{"formula": "NaLiCu2S2", "sg": "Imm2, orthorhombic", "xc": "HSE06", "average distance d_avg from Li to the 12 nearest atoms [angstrom]": 2.930}